Calculated properties

- atomic O adsorbed on α-cristobalite SiO2(101) with 2.4 OSiMe3 and 2.4 OH per nm², adsorbate density 0.61 nm^-2: RPA+rSE@PBEsol//r2SCAN+rVV10 (remark: not checked against measurements; distant slab atoms move, so it may depend on the cell's size; one of several forms of this termination; at best metastable, as a reacted form is lower in r2SCAN+rVV10; a bond of the surface opens) Ead (negative values indicate attraction to the surface) -1.43 eV
- ZnEt2 adsorbed on amorphous Al2O3 with 7.2 OH per nm², coverage 0.45 per nm², intact: RPA@PBEsol//r2SCAN+rVV10 (remark: not checked against measurements; one small patch, and a learned potential made the glass; the surface is metastable, as it has a lower form; at best metastable, as a reacted form is lower in r2SCAN+rVV10) Ead (negative values indicate attraction to the surface) -0.71 eV
- HfCl4 on clean monoclinic HfO2(-111), non-dissociative adsorption, θ = 0.76 nm⁻²: RPA@PBEsol//r2SCAN+rVV10 (remark: not checked against measurements; partly dissociated, with a bond stretched by over 18%) Ead (negative values indicate attraction to the surface) -3.26 eV
- atomic F adsorbed on Si(111), with one OH on each top Si atom, adsorbate density 0.87 nm^-2: HSE06-D3//r2SCAN+rVV10 (remark: not checked against measurements; an idealized termination; a bond of the surface opens) Ead (negative values indicate attraction to the surface) -3.53 eV, adsorption energy relative to ½ F2 -2.75 eV